Calculated properties

C8H18As2O4 (C2/m), at 1 GPa / rVV10 (remark: doubtful) / hole conductivity effective mass (directional harmonic mean) 3.184 m₀
BaSrSbCl (R3m) / r2SCAN / computed direct gap E_g,dir 1.458 eV